DFT results

Formula  Symmetry  Case  Method  Energy of formation of the defect with the Fermi energy at the gap centre, in the growth limit that favours it [eV]  Energy to form the interstitial from its elemental reservoir at a mid-gap Fermi level [eV]
rhombohedral As<sub>4</sub>CdIn<sub>4</sub>Se  R3m  iron at an interstitial site (Fe<sub>i</sub>)  the study of a defect (r2SCAN+rVV10, against HSE06's band edges)  1.60  1.60
cubic ordered InSb<sub>0.25</sub>As<sub>0.75</sub>  P-43m  silver at an interstitial site (Ag<sub>i</sub>)  the study of a defect (r2SCAN+rVV10, against HSE06's band edges)  0.78  0.78